Computed values

formula; space group; case; theory; strain along the plane normal under 42% shear [%]
Si; Fd-3m; ordered alloy with B on 1 of 16 Si sites, neutral Si15B cell of symmetry F-43m, in shear on (111) along [11-2], other stresses relaxed; DFT-r2SCAN; 1.2